DFT-PBEsol gives Hf$_2$N$_5$TiV$_2$ (space group R3m, no. 160) a lattice parameter a of 3.059 Å and a lattice parameter c of 36.44 Å.

DFT (LDA) predicts that Pb$_8$S$_7$Se (space group Cmmm, no. 65) has a computed HOMO-LUMO gap of 0.090 eV.

DFT-PBEsol gives the (11$\bar{2}$0) facet of hexagonal gadox (film 3.8 angstroms in thickness) an electron affinity of 2.54 eV.

DFT-HSE06 predicts that the (1 0 1) facet of Hf$_4$MoPd (space group P4/mmm, no. 123) (film 9.4 angstroms in thickness) has a density of states within about 0.2 eV of the Fermi energy of 0.876 states/eV per atom.

HSE12s predicts that Va$_{\mathrm{Ta}}^{×}$ in O$_4$TaV (space group C2/m, no. 12) (cell size N$_{atoms}$ = 36) (remark: doubtful) has a computed widest DOS gap near the Fermi level E$_F$ of 1.714 eV.

DFT-r2SCAN predicts that Cs2Rb2TeSe (space group Imma) has a θ$_D$ from elastic constants of 108.9 K.

MACE-MPA-0 (machine-learned potential) gives Ag$_2$Cl$_6$InNa (space group R3, no. 146) a formation enthalpy of -1.10 eV per atom.

DFT-PBEsol predicts that As substituting for Ge in YNi2GeP (space group I4mm) (1 in 5) has a ΔE$_{sub}$ of -0.14 eV.

vdW-DF3-opt2 predicts that the (110) surface of Bi2OSF2 (space group Pmc21) (10.3 Å film) (remark: doubtful: it includes the strain energy of another functional's geometry) has a surface energy γ of 0.53 J m⁻².

DFT-PBEsol predicts that a neutral O interstitial in Hf3Rh4In (space group R-3m) (32-atom cell, from the pure elements) has an E$_{form}$ of -3.15 eV.

DFT-PBEsol predicts that AgAu$_3$Cu$_{16}$Hf$_4$ (space group P$\bar{4}$3m, no. 215) has a density of states within about 0.4 eV of the Fermi energy of 0.428 states/eV per atom and an alloy formation enthalpy from the F$\bar{4}$3m parent compounds HfAuCu$_4$ and HfAgCu$_4$ of -0.858 meV atom⁻¹.

DFT-r2SCAN gives the (10-10) surface of Sr2Mg6Zn3 (space group P-62m) (22.1 Å film) (remark: doubtful) a density of states within about 0.2 eV of the Fermi energy of 0.572 states/eV per atom.

DD-RSH-CAM predicts that Ag$_2$BeSe$_4$Si (space group I$\bar{4}$, no. 82) has a photon energy at which the absorption coefficient reaches 10 μm⁻¹ of 3.648 eV, a spectral reflectance at 589 nm of 20.45 %, an index of refraction at 589 nm of 2.651, a k at 589 nm of 0.000, an index of refraction at 193 nm of 2.345 and a k at 193 nm of 1.626.

DFT-r2SCAN predicts that Ge$_{\mathrm{Ga}}$ (site 3 of 5) in Ga$_5$Rh$_3$ (space group P$\bar{1}$, no. 2) (1 in every 20 substituted) has a lattice parameter a of 4.981 Å, a b of 6.637 Å, a lattice parameter c of 7.907 Å, an average distance from the impurity site to the 8 nearest atoms of 2.608 Å and a volumetric strain based on volume per atom of 0.275 %.

r²SCAN+rVV10 gives Va$_{\mathrm{Se}}^{×}$ (site 2 of 6) in Pb$_6$SSe$_6$Sn (space group Cm, no. 8) (42-site supercell, all Δμ = 0 relative to the elemental phases) (remark: doubtful: it includes the strain energy of another functional's geometry) an E$_{form}$ of 2.68 eV.

PET-OMat-S (machine-learned potential) predicts that HfIr$_4$Sb$_4$Zr$_3$ (space group P$\bar{4}$2m, no. 111) has a second-order elastic constant C$_{44}$ of 62.74 GPa, an ω$_{max}$(Γ) of the simulation cell of 227.5 cm^-1, an alloy formation enthalpy from the P$\bar{4}$2m parent compounds HfIrSb and ZrIrSb of -9.624 meV atom⁻¹, a Voigt-Reuss-Hill Poisson ratio ν$_{VRH}$ of 0.300, a longitudinal sound speed in the polycrystalline material of 4.532 km s⁻¹ and a transverse sound velocity v$_t$ of the polycrystalline aggregate of 2.420 km s⁻¹.

DFT-HSE06 predicts that Cd$_{15}$MgSe$_8$Te$_8$ (space group P3m1, no. 156) has a computed widest DOS gap near the Fermi level E$_F$ of 1.116 eV and a computed HOMO-LUMO gap of 1.116 eV.

DFT-PBEsol predicts that NbV5CoRh (space group Pmm2) has a longitudinal sound speed in the polycrystalline material of 6.796 km s⁻¹, a transverse sound velocity v$_t$ of the polycrystalline aggregate of 3.652 km s⁻¹ and a θ$_D$ from elastic constants of 512.7 K.

AM05 predicts that CsKPSbZn$_2$ (space group C2/m, no. 12) (remark: doubtful: it includes the strain energy of another functional's geometry) has an alloy formation enthalpy from the P$\bar{3}$m1 parent compounds CsKZn$_2$Sb$_2$ and CsKZn$_2$P$_2$ of 19.32 meV atom⁻¹.

PET-OMat-S (machine-learned potential) gives the (1 0 0) facet of Ge$_2$HfTa$_2$Ti (space group I4mm, no. 107) (film 5.7 angstroms in thickness) a surface energy γ of 2.09 J m⁻².

DFT-r2SCAN gives Pd4Ni2Ge2Si (space group Amm2) a lattice parameter a of 3.518 Å, a b of 10.88 Å and a lattice parameter c of 6.409 Å.

r²SCAN+rVV10 gives the (0 0 1) facet of CIn$_2$Ti$_4$ (space group I4$_1$/amd, no. 141) (film 19.1 angstroms in thickness) a surface energy γ of 1.40 J m⁻².

vdW-DF-cx gives a neutral Zr vacancy in ZrVO4 (space group P2/c) (24-atom cell, from the pure elements) (remark: doubtful: it includes the strain energy of another functional's geometry) an E$_{form}$ of 7.47 eV.

DFT (LDA) predicts that the (1 0 0) facet of AuMgZn$_2$ (space group I4/mmm, no. 139) (film 10.1 angstroms in thickness) has a computed bandgap of 0.00 eV.